Calculations on orthorhombic SnHfO4 (space group No. 65) with r2SCAN yield an electron–phonon contribution to dE_g/dT near 300 K (r2SCAN phonons, no thermal expansion) of -0.388 meV/K. Calculations on the (100) face of cubic Co2LiSi (space group No. 225) (spin-restricted) with r2SCAN yield a surface energy σ of 2.58 J m⁻². With r²SCAN+rVV10, we obtain for monoclinic MoNb2O8 (space group No. 4) an E_f of -2.62 eV atom⁻¹. Calculations on the (100) face of tetragonal GaAuMg (space group No. 129) with r2SCAN yield a surface energy σ of 0.71 J m⁻².